Calculated properties

- TiIr7 (Fm-3m), +2% biaxial strain in the (001) plane, other dimensions held: HSE06 (remark: without LO-TO splitting) highest zone-center phonon 197 cm-1